First-principles data

hydroxylated α-Al2O3(0001) surface (15.3 bridging OH nm⁻²), reaction CoCp(CO)2 → Co(C5H5)(CO)* + CO (neutral ligand's displacement), 1.37 nm² cell / HSE06-D3(BJ)//r2SCAN+rVV10 (remark: not checked against measurements; a spin crossing wasn't calculated) / energetic span δE, max(Ej − Ei) with state j after state i, desorption included 1.65 eV
α-cristobalite SiO2(101) with 4.9 × 10¹⁴ Si-CH3 cm⁻², etch step (*O)3Si(CH3) + HF(g) + HF(g) → (*O)2SiF(CH3) + *OH + HF(g) (HF breaking the Si-O back bond, with a second HF as the proton's relay), 1.63 nm² cell / r2SCAN+rVV10 (remark: this method missed its lab check on barriers; a better way to the gas may need less; a higher saddle may lie on the way; the saddle covers only a later part of the step) / maximum energy increase from any state to any later state along the reaction path, counting desorption 1.45 eV
N diffusion into the Si-terminated C49-TiSi2(021) surface, axes a < c < b, 1.2 N atoms/nm², from its most stable site up to 2.37 Å deep to that 2.37 to 4.73 Å deep / rev-vdW-DF2 (remark: not checked against measurements; the real surface would probably be partly covered by its own adatoms) / Ea (overall, without ZPE) 1.54 eV / ZPE correction to the activation energy -0.02 eV / pre-exponential factor at 300 °C 7.6e+12 s⁻¹
inward hydrogen diffusion at NiAl(100) (Al-terminated), 1.5 H atoms/nm², from its most stable site up to 2.15 Å deep to that 2.15 to 4.3 Å deep / RPBE on rescaled rev-vdW-DF2 geometries (remark: not checked against measurements) / Ea (overall, without ZPE) 0.40 eV
inward diffusion of H at the Mo(111) surface, 1.9 H atoms/nm², from its most stable site on the surface to that up to 2.15 Å deep / rev-vdW-DF2 (remark: this method missed its lab check; run without spin, though it may be magnetic) / Ea (overall, without ZPE) 1.47 eV / ZPE correction to the activation energy 0.04 eV / pre-exponential factor at 300 °C 5.5e+12 s⁻¹
outward diffusion of nitrogen at the Al-terminated γ-TiAl(110) surface, indices of the four-atom cell, 1.5 N atoms/nm², from its most stable site 2.15 to 5 Å deep to that up to 2.15 Å deep / RPBE on rescaled rev-vdW-DF2 geometries (remark: not checked against measurements) / Ea (overall, without ZPE) 2.08 eV
nitrogen in-diffusion at Ru(10-10), the most weakly bound atom of an adsorbed layer of 10.1 N atoms/nm² (7 per cell), with the others left on the surface, from its most stable site on the surface to that up to 2.15 Å deep / RPBE on rescaled rev-vdW-DF2 geometries (remark: not checked against measurements; metastable, as a structure with two adatoms bonded lies lower; the saddle leads to a state with another adatom moved) / Ea (overall, without ZPE) 0.86 eV
inward diffusion of S at the Si-terminated MnP-type RhSi(011) surface, axes b < a < c, 1.3 S atoms/nm², from its most stable site on the surface to that up to 2.15 Å deep / rev-vdW-DF2 (remark: not checked against measurements; the saddle leads to a state with a displaced host atom) / Ea (overall, without ZPE) 3.85 eV
inward phosphorus diffusion at RuAl(100) (Al-terminated), 1.4 P atoms/nm², from its most stable site on the surface to that 2.15 to 4.3 Å deep / rev-vdW-DF2 (remark: not checked against measurements; the saddle leads to a state with a displaced host atom) / Ea (overall, without ZPE) 4.12 eV / ZPE correction to the activation energy 0.02 eV
outward diffusion of F at the Co/Si-terminated CoSi2(110) surface, 1.2 F atoms/nm², from its most stable site up to 2.15 Å deep to that on the surface / RPBE on rescaled rev-vdW-DF2 geometries (remark: not checked against measurements) / Ea (overall, without ZPE) 0.22 eV
5-coordinate surface site on α-AlF3(01-12), ligand transfer F* + SiBr4 → Br* + SiFBr3, which hands Br to a top Al atom (originally bonded to 5 F), 1.92 nm² cell / HSE06-D3(BJ)//r2SCAN+rVV10 (remark: r2SCAN+rVV10 missed its lab check on barriers; a more strongly bound state lies off this path; the ligand ends on another atom) / highest overall barrier between any state and a later state, with the desorption step counted 0.50 eV
nitrogen ingress at the Si/Ti-terminated (210) face of TiSi, axes b < c < a, 1.0 N atoms/nm², from its most stable site up to 2.15 Å deep to that 2.15 to 4.3 Å deep / rev-vdW-DF2 (remark: not checked against measurements) / Ea (overall, without ZPE) 1.49 eV / ZPE correction to the activation energy -0.01 eV / pre-exponential factor at 300 °C 6.5e+12 s⁻¹
inward diffusion of N at the Sc-terminated ScSi(010) surface, axes c < a < b, 1.7 N atoms/nm², from its most stable site on the surface to that up to 2.15 Å deep / BEEF-vdW on rescaled rev-vdW-DF2 geometries (remark: not checked against measurements; run without spin, though it may be magnetic) / Ea (overall, without ZPE) 1.71 eV
fluorinated monoclinic HfO2(-111), with 18.3 F per nm², ligand transfer F* + SnCl2 → Cl* + SnFCl, which hands Cl to a top Hf atom (originally bonded to 5 F and 3 O), 1.31 nm² cell / RPBE//r2SCAN+rVV10 (remark: r2SCAN+rVV10 missed its lab check on barriers; a lower path may exist; the barrier may be largely the molecule's release from another site; the product has a lower form; the products lie above the transition state; the saddle covers only part of the step; the starting site has a lower form; the surface is metastable, as it has a lower form) / highest overall barrier between any state and a later state, with the desorption step counted 2.40 eV